Calculated properties

## tetragonal TiTaN2 (#141), interstitial F, under 1 bar each of HF and H2, if no compound forms
RPBE on rescaled r²SCAN geometries results
remark: not checked against measurements; the real crystal is probably full of vacancies, unlike this ideal one
log10 of the solubility in F atoms per host atom (100 °C): -65.3
log10 of the solubility in F atoms per host atom (400 °C): -38.1
log10 of the solubility in F atoms per host atom (800 °C): -25.4

## hexagonal Ta5N6 (#193), interstitial F, under 1 bar of F2, if no compound forms
PBEsol on rescaled r²SCAN geometries results
remark: not checked against measurements; the real crystal is probably full of vacancies, unlike this ideal one
log10 of the solubility in F atoms per host atom (100 °C): -7.6
log10 of the solubility in F atoms per host atom (400 °C): -6.3
log10 of the solubility in F atoms per host atom (800 °C): -5.7

## hexagonal Co (#194), F at a vacancy trap site, ferromagnetic, vacancies in equilibrium, under 1 bar of F2, if no compound forms
r²SCAN on rescaled RPBE geometries results
remark: not checked against measurements; this functional tends to overestimate metals' moments
log10 of the solubility in F atoms per host atom (100 °C): -3.8
log10 of the solubility in F atoms per host atom (400 °C): -3.5
log10 of the solubility in F atoms per host atom (800 °C): -3.3

## Nb (Im-3m), interstitial F, under 1 bar of F2, if no compound forms
RPBE on rescaled r²SCAN geometries results
remark: not checked against measurements; beyond the dilute limit, so only a formal value
log10 of the solubility in F atoms per host atom (100 °C): 14.9
log10 of the solubility in F atoms per host atom (400 °C): 6.6
log10 of the solubility in F atoms per host atom (800 °C): 2.9

## Hf (P63/mmc), F trapped at a vacancy, vacancies in equilibrium, under 1 bar each of HF and H2, if no compound forms
PBEsol on rescaled r²SCAN geometries results
remark: not checked against measurements
log10 of the solubility in F atoms per host atom (100 °C): -16.4
log10 of the solubility in F atoms per host atom (400 °C): -10.7
log10 of the solubility in F atoms per host atom (800 °C): -7.9

## trigonal Nb2N (#162), interstitial F, under 1 bar of F2, if no compound forms
RPBE on rescaled r²SCAN geometries results
remark: not checked against measurements
log10 of the solubility in F atoms per host atom (100 °C): -5.0
log10 of the solubility in F atoms per host atom (400 °C): -4.9
log10 of the solubility in F atoms per host atom (800 °C): -4.7